With DFT (PBEsol), we obtain for CoMg3F8 in No. 65 a longest distance from F to its first shell of neighbours of 2.044 Å.
With DFT (PBE), we obtain for Zn3Ge3P4F4 in No. 44 (pressurized to 1.5 GPa) (remark: doubtful) a longest distance from F to its first shell of neighbours of 2.083 Å.
Calculations on Li4Co3OF8 in Cm (-2% biaxial strain in the (100) plane) with DFT (r2SCAN) yield a longest distance from F to its first shell of neighbours of 2.239 Å and a strain normal to the (100) plane of 1.550 %.
With PBE+D3(BJ), we obtain for vanadium oxytrifluoride in No. 30 a longest distance from F to its first shell of neighbours of 1.912 Å.
Calculations on MnNF in No. 31 (-1% uniaxial strain parallel to [001]) with DFT (PBEsol) yield a longest distance from F to its first shell of neighbours of 2.179 Å and a mean transverse strain of 0.217 %.
With DFT (PBE), we obtain for CdCsF2I in No. 47 (+1% equibiaxial strain in (001)) a longest distance from F to its first shell of neighbours of 2.317 Å and a strain normal to the (001) plane of -0.859 %.
With DFT (PBE), we obtain for Fe4O3F5 in Amm2 (-0.75% uniaxial strain along [010]) a longest distance from F to its first shell of neighbours of 2.167 Å and a mean transverse strain of 0.162 %.
Calculations on CaSr2F6 in No. 71 with DFT (PBEsol) yield a longest distance from F to its first shell of neighbours of 2.978 Å.
With DFT (PBE), we obtain for TlCsBrF2 in No. 44 a longest distance from F to its first shell of neighbours of 2.249 Å.
With DFT (PBEsol), we obtain for α-cesium fluorosulfite a longest distance from F to its first shell of neighbours of 1.754 Å.
Calculations on ordered Cd0.5Zn0.5HF in No. 65 (pressurized to 5 GPa) with DFT (PBEsol) yield a longest distance from F to its first shell of neighbours of 1.929 Å and a change in volume of -6.029 %.
With DFT (r2SCAN), we obtain for chromium(II) fluoride in No. 14 (+1.5% uniaxial strain parallel to [100]) a longest distance from F to its first shell of neighbours of 1.997 Å and a mean transverse strain of -0.531 %.
With DFT (PBEsol), we obtain for Nb2O2F3 in C2/c (+3% biaxial strain in the (001) plane) (remark: doubtful) a longest distance from F to its first shell of neighbours of 2.130 Å.
With PBE+D3(BJ), we obtain for HfF2I2 in No. 65 (+0.8% uniaxial strain parallel to [100]) a longest distance from F to its first shell of neighbours of 2.087 Å and a mean transverse strain of -0.069 %.
With r2SCAN+D3(BJ), we obtain for alpha-AuO2F6 a longest distance from F to its first shell of neighbours of 1.920 Å.
Calculations on ordered Cs0.5Rb0.5BiF4 in No. 10 (+1% equibiaxial strain in (010)) with DFT (PBEsol) yield a longest distance from F to its first shell of neighbours of 2.603 Å and a strain normal to the (010) plane of -0.846 %.